First-principles data

| Crystal | Case | Method | Remark | Result |
|---|---|---|---|---|
| amorphous multicomponent oxide with In, Ga and Zn cations in a mole ratio of 1:2:1 | In atom (bonded to 4 O; to 6 O without the defect; 3.38 Å from the defect) at an O vacancy holding one H (charge +1; as H on metal; the missing O was bonded to 1 In and 2 Ga; nearest metals Ga at 1.8 Å, Ga at 2.2 Å, In at 3.3 Å, In at 3.4 Å and Ga at 3.5 Å) | LAK on r2SCAN geometries | such values missed their lab check, which had only other elements; a learned potential made the glass | ¹¹⁵In quadrupolar coupling constant C_Q -287 MHz |
| CdTe (cadmium(II) telluride) | Cd-site Na (Na(Cd)), charge -1, atom: Cd with 4 Te at 2.79 to 2.86 Å, 4.7 Å from the defect | r2SCAN | - | ground-state Bader charge of Cd 0.60 e; change in Cd Bader charge relative to the perfect crystal -0.01 e |
| transition state in the aqueous oxidation of the Si-H bond of Si(GeH3)3-H (a cluster model of SiGe) by H2O2 with HCl | 3 further explicit waters, etchant at 1 mol/L, its parts already together, one-step oxidation; at this point: Si-O forms, H-O forms, Si-H breaks, O-O breaks and H transfer | ωB97M-V/SMD//B3LYP-D4 | probably too high, as this functional overestimates saddles with a long O-O bond | Wiberg bond index of the Si–H bond to the leaving group 0.69; IAO partial charge of the central Si 0.18 e; partial charge on the leaving hydrogen from intrinsic atomic orbital analysis -0.02 e; Wiberg index for the partially formed Si-O bond 0.10 |
| low quartz (silicon(IV) oxide) | C-K pair (C(O)–K(i)), defect charge 0, electron spin 1/2, point symmetry ~C1 | PBEsol on HSE06 geometries | - | N↑ − N↓ summed over all C atoms 0.77 electrons; N↑ − N↓ summed over all K atoms 0.00 electrons; N↑ − N↓ summed over all O atoms 0.18 electrons; N↑ − N↓ summed over all Si atoms 0.05 electrons |